First-principles data

Mo, (001)-cut slab, ~11 Å thick, outermost Mo replaced by Ta | PBEsol | WF: 4.1 eV
ZrTiC2 in Pmmn, (010) surface, 4.6 Å film | PBEsol | WF: 3.4 eV
beta-Sn(110) in I4$_1$/amd, 12.4 Å thick | PW91 | WF: 4.4 eV; vs experiment: Sn (I41/amd): work function 4.4 eV (clean surface in vacuum)
HfC, (110) film, about 14 Å thick | LDA | WF: 3.9 eV
monteponite (CdO), (001) facet, 9.4 Å thick | PBEsol (remark: doubtful) | WF: 5.0 eV
WPt3 in I4/mmm, (100) surface, 7.8 Å film | r2SCAN | WF: 5.4 eV
BaMn$_2$P$_2$(101) in I4/mmm, 7.3 Å thick | PBE | WF: 3.8 eV
HfNbN2 in P-6m2, (11-20) surface, 9.1 Å film | PBE | WF: 4.0 eV